First-principles data

r2SCAN+rVV10 predicts that Mg₃Te₂Se (Cc) (T = 300 K) has a lattice thermal conductivity κL in the a direction of 9.1 W/m·K, a κL,b of 7.9 W/m·K and a lattice thermal conductivity κl in the c direction of 9.0 W/m·K.